DFT results

Within r2SCAN+U, Ba4Mn3TiO12 (R-3m) (at 300 K) is found to have a phonon frequency below which 50% of the heat is carried for a grain size of 100 nm of 73 cm-1 and a phonon frequency below which 90% of the heat is carried for a grain size of 100 nm of 315 cm-1.